Calculated properties

| formula | symmetry | method | result |
|---|---|---|---|
| KCoCl3 | R-3c | r2SCAN+U fit to orders | magnon bandwidth W from a fit to the energies of magnetic configurations 44 meV; θ_CW (fit to energies of magnetic configurations) -296 K; magnon velocity from energy mapping 19.0 km/s; MFA antiferromagnetic transition temperature T_N by energy-mapping analysis 255 K |
| Li4MnCu4P | P4/n, tetragonal | r²SCAN | magnetic moment 0.4 Bohr magnetons per atom |
| Y2CBr2 | R-3m | HSE06 | calculated band gap 1.6 eV |
| FePdF6 | R-3, rhombohedral | r2SCAN+U | heat of formation -2.0 eV per atom |